{"compound": "clean Si(111)-2×2 with adatoms", "system": "band of the rock of CH3 bonded to Si (mixed with the wag of SiH2 bonded to C and Si; 2 modes per cell) at the reacting site after the step SiH3CH3(g) → SiH2CH3* + H* (at an adatom and the nearest rest atom (bare Si and bare Si)), 1.5 nm² supercell", "method": "r²SCAN+rVV10", "remark": "the product may have lower forms", "harmonic wavenumber of the band's lowest mode [cm-1]": 866, "harmonic wavenumber of the band's highest mode [cm-1]": 884, "harmonic wavenumber (as seen by a field normal to the surface) [cm-1]": 866, "harmonic wavenumber (as seen by a field parallel to the surface) [cm-1]": 884}
{"compound": "(0001) surface of β-Si3N4 bearing 6.0 NH2 and 6.0 NH per square nanometer", "system": "band of the rock of NH2 bonded to Si (2 modes per cell) at the reacting site before the step N-H* + SiMe3Cl → N-SiMe2Cl* + CH4, 1.5 nm² supercell", "method": "r²SCAN+rVV10", "remark": "such values missed their lab check in r2SCAN+rVV10; less sure, as it couples to atoms that were held", "harmonic wavenumber of the band's lowest mode [cm-1]": 856, "harmonic wavenumber of the band's highest mode [cm-1]": 888, "harmonic wavenumber (as seen by a field normal to the surface) [cm-1]": 888, "harmonic wavenumber (as seen by a field parallel to the surface) [cm-1]": 873}
{"compound": "hydrogen-terminated germanium (100)-(2×1) with one hydrogen atom at each end of every dimer", "system": "band of the rock of CH3 bonded to N (the 2nd highest in wavenumber of 3 such; 3 modes per cell) at the reacting site after the step Ge-H* + Hf(NMe2)4 → Ge-Hf(NMe2)3* + HNMe2, 1.3 nm² supercell", "method": "r²SCAN+rVV10", "remark": "the product may have lower forms", "harmonic wavenumber of the band's lowest mode [cm-1]": 1145, "harmonic wavenumber of the band's highest mode [cm-1]": 1150}
{"compound": "amorphous SiO2 with 4.1 OH/nm²", "system": "band of the rock of SiH3 bonded to O (2 modes per cell) at the reacting site before the step O-H* + O-SiH3* → (O)2SiH2* + H2 (earlier: SiH3(NiPr2) binds at O-H and loses NiPr2 as HNiPr2), 1.5 nm² supercell", "method": "r²SCAN+rVV10", "remark": "such values missed their lab check in r2SCAN+rVV10; one small patch, and a learned potential made the glass; less sure, as it couples to atoms that were held", "harmonic wavenumber of the band's lowest mode [cm-1]": 728, "harmonic wavenumber of the band's highest mode [cm-1]": 747, "harmonic wavenumber (as seen by a field normal to the surface) [cm-1]": 735, "harmonic wavenumber (as seen by a field parallel to the surface) [cm-1]": 742}
{"compound": "hydroxylated bixbyite In2O3(111) surface with 3.4 bridging OH/nm²", "system": "band of the bend of OH bonded to three In (the lower in wavenumber of 2 such; 3 modes per cell), 1.8 nm² supercell", "method": "r²SCAN+rVV10", "remark": "such values missed their lab check in r2SCAN+rVV10", "harmonic wavenumber of the band's lowest mode [cm-1]": 576, "harmonic wavenumber of the band's highest mode [cm-1]": 584}
{"compound": "hydrogen-terminated diamond (111) surface with one H on each surface C", "system": "band of the bend of CH bonded to three C (mixed with the motion of the slab's own bonds; 8 modes per cell) at the reacting site after the step C-H* + MoO2Cl2 → C-MoO2Cl* + HCl, 0.9 nm² supercell", "method": "r²SCAN+rVV10", "remark": "the product may have lower forms", "harmonic wavenumber of the band's lowest mode [cm-1]": 1250, "harmonic wavenumber of the band's highest mode [cm-1]": 1316}
{"compound": "AlN(10-10), with one OH on each top Al and one H on each top N", "system": "band of the O-H stretch of weakly hydrogen-bonded OH bonded to Al (6 modes per cell), 0.9 nm² cell", "method": "r²SCAN+rVV10", "harmonic wavenumber of the band's lowest mode [cm-1]": 3749, "harmonic wavenumber of the band's highest mode [cm-1]": 3761}
{"compound": "hydroxylated α-Al2O3(0001) surface with 15.3 bridging OH groups per nm²", "system": "band of the antisymmetric deformation of CH3 bonded to O (mixed with the antisymmetric deformation of CH3 bonded to C; 2 modes per cell) at the reacting site after the step O-H* + Hf(MeCp)2Me(OMe) → O-Hf(MeCp)2(OMe)* + CH4, 1.4 nm² supercell", "method": "r²SCAN+rVV10", "remark": "such values missed their lab check in r2SCAN+rVV10; the product may have lower forms", "harmonic wavenumber of the band's lowest mode [cm-1]": 1479, "harmonic wavenumber of the band's highest mode [cm-1]": 1489}
{"compound": "hydroxyl-covered monoclinic ZrO2(-111) with 4.5 bridged OH groups per nm²", "system": "band of the rock of CH3 bonded to Si (the highest in wavenumber of 3 such; 3 modes per cell) at the reacting site after the step O-H* + SiMe3(NMe2) → O-SiMe3* + HNMe2, 1.3 nm² supercell", "method": "r²SCAN+rVV10", "remark": "such values missed their lab check in r2SCAN+rVV10; the product may have lower forms", "harmonic wavenumber of the band's lowest mode [cm-1]": 831, "harmonic wavenumber of the band's highest mode [cm-1]": 857}
{"compound": "hydroxylated (010) surface of β-Ga2O3 with terminal and bridging OH densities of 5.8 and 5.8 nm⁻² respectively", "system": "band of the bend of OH bonded to two Ga (the 2nd highest in wavenumber of 6 such; 4 modes per cell), 1.4 nm² supercell", "method": "r²SCAN+rVV10", "remark": "such values missed their lab check in r2SCAN+rVV10; noisy force constants", "harmonic wavenumber of the band's lowest mode [cm-1]": 1160, "harmonic wavenumber of the band's highest mode [cm-1]": 1187, "harmonic wavenumber (as seen by a field normal to the surface) [cm-1]": 1182, "harmonic wavenumber (as seen by a field parallel to the surface) [cm-1]": 1165}
{"compound": "hydroxylated (-111)-oriented monoclinic HfO2 surface with 2.3 × 10¹⁴ terminal and 2.3 × 10¹⁴ bridging OH per cm²", "system": "band of the antisymmetric deformation of CH3 bonded to Si (6 modes per cell) at the reacting site after the step O-H* + SiMe3(NMe2) → O-SiMe3* + HNMe2, 1.3 nm² supercell", "method": "r²SCAN+rVV10", "remark": "such values missed their lab check in r2SCAN+rVV10; the product may have lower forms", "harmonic wavenumber of the band's lowest mode [cm-1]": 1423, "harmonic wavenumber of the band's highest mode [cm-1]": 1456, "harmonic wavenumber (as seen by a field normal to the surface) [cm-1]": 1452, "harmonic wavenumber (as seen by a field parallel to the surface) [cm-1]": 1433}
{"compound": "OH-terminated 4H-SiC(0001) (one OH per surface Si atom)", "system": "band of the Si-O stretch of OH bonded to Si (mixed with the motion of the slab's own bonds; the lower in wavenumber of 2 such; 11 modes per cell), 1.0 nm² supercell", "method": "r²SCAN+rVV10", "remark": "an idealized termination", "harmonic wavenumber of the band's lowest mode [cm-1]": 839, "harmonic wavenumber of the band's highest mode [cm-1]": 868}
{"compound": "GaN(0001) surface with 75% of the surface Ga sites terminated by NH2 and 25% by NH3", "system": "band of the rock of NH3 bonded to Ga (mixed with the wag of NH2 bonded to Ga; the higher in wavenumber of 2 such; 3 modes per cell), 1.0 nm² supercell", "method": "r²SCAN+rVV10", "remark": "the slab has an unscreened polarization field", "harmonic wavenumber of the band's lowest mode [cm-1]": 933, "harmonic wavenumber of the band's highest mode [cm-1]": 943}
{"compound": "bare Ru(0001)", "system": "band of the torsion of CH3 bonded to Ru and Si (2 modes per cell) at the reacting site before the step Cl* + SiMe3* → SiMe3Cl (earlier: SiMe3Cl dissociates at its bond to Cl), 1.0 nm² cell", "method": "r²SCAN+rVV10", "remark": "such values missed their lab check in r2SCAN+rVV10", "harmonic wavenumber of the band's lowest mode [cm-1]": 328, "harmonic wavenumber of the band's highest mode [cm-1]": 339}
{"compound": "TiN(111), with a full layer of NH in the places of the next N", "system": "band of the bend of NH bonded to three Ti (mixed with the skeletal bend at NH bonded to three Ti; the 3rd highest in wavenumber of 3 such; 17 modes per cell), 0.9 nm² supercell", "method": "r²SCAN+rVV10", "remark": "such values missed their lab check in r2SCAN+rVV10; an idealized termination", "harmonic wavenumber of the band's lowest mode [cm-1]": 470, "harmonic wavenumber of the band's highest mode [cm-1]": 525}
{"compound": "W(110), with half a layer of O in threefold hollows (2×1)", "system": "band of the antisymmetric W-O stretch of O bonded to three W (the higher in wavenumber of 2 such; 8 modes per cell), 1.1 nm² supercell", "method": "r²SCAN+rVV10", "remark": "such values missed their lab check in r2SCAN+rVV10", "harmonic wavenumber of the band's lowest mode [cm-1]": 429, "harmonic wavenumber of the band's highest mode [cm-1]": 464}
{"compound": "(2×1)-reconstructed Si0.25Ge0.75(001) surface terminated with hydrogen except at the reaction site", "system": "band of the antisymmetric deformation of SiH3 bonded to Si (4 modes per cell) at the reacting site after the step Si2H6(g) → SiH3* + SiH3* (at the two atoms of one dimer (bare Si and bare Si)), 2.5 nm² supercell", "method": "r²SCAN+rVV10", "remark": "the product may have lower forms", "harmonic wavenumber of the band's lowest mode [cm-1]": 933, "harmonic wavenumber of the band's highest mode [cm-1]": 939}
{"compound": "hydrogen-terminated Si0.5Ge0.5(100) (2×1 reconstruction, one hydrogen atom at each end of every dimer)", "system": "band of the bend of SiH bonded to two Ge and Si (mixed with the bend of SiH bonded to three Ge; 5 modes per cell), 1.2 nm² supercell", "method": "r²SCAN+rVV10", "remark": "one random arrangement of the alloy", "harmonic wavenumber of the band's lowest mode [cm-1]": 605, "harmonic wavenumber of the band's highest mode [cm-1]": 622}